Calculated properties

1. HfZr3O8 (Pmm2): HSE06@PBE calculated band gap 6.2 eV
2. L12 ScAl3 (Pm-3m), under 8 GPa: PBE a-axis length 4.000 Å, theoretical density 3.266 g/cc, mean NN distance 2.829 Å, shortest bond length from Al to its first coordination sphere 2.829 Å, largest Al–ligand distance in the first coordination shell 2.829 Å, relative change in volume ΔV/V0 -7.537 %; vs experimental value: ScAl3 (L12, Pm-3m) at ambient pressure: a = 4.106 Å; ScAl3 (Pm-3m) at ambient pressure: density = 3.032 g/cm³ (X-ray density)
3. Y4Pd4InBi (P4/m), lattice fixed to that of Y4Pd4AlBi: PBE mean NN distance 2.845 Å, ⟨d⟩ from the In site to its 4 NNs 2.915 Å
4. BaZn2B2 (I4/mmm): PBE product of resistivity and electron mean free path in the ab plane 10.90 10⁻¹⁶ Ω m², out-of-plane (c-axis) ρλ product 26.75 10⁻¹⁶ Ω m², Poisson's ratio νH in the Hill approximation 0.281, polycrystalline longitudinal elastic wave velocity vl 4.355 km/s, transverse elastic wave velocity in the polycrystal 2.405 km/s, ΘD (elastic) 308.1 K
5. Pb3ZrTi2O9 (Pmm2), +0.8% (001) biaxial strain: PBE a-axis length 3.978 Å, b-axis length 11.85 Å, theoretical density 7.372 g/cc, mean NN distance 2.024 Å, shortest bond length from O to its first coordination sphere 1.743 Å, largest O–ligand distance in the first coordination shell 2.135 Å
6. Co2Ni2GeSi3 (Pm): LAK near-Fermi-level density of states (DOS, window half-width ≈ 0.2 eV) 0.308 states/eV per atom
7. VCoSi (F-43m): PBEsol conduction-band effective mass 0.34 m0
8. AuAg2In2 (Aea2): PBE near-Fermi-level density of states (DOS, window half-width ≈ 0.2 eV) 0.407 states/eV per atom